Computed values

At the PET-MAD-S 1.6 (machine-learned potential) level, ordered Ga0.375Al0.625N (space group P3m1) (P3m1 configuration, 25% heteroatomic pairs) shows a total energy with respect to the P3m1 configuration with 38% unlike-atom pairs of 0.319 meV/atom.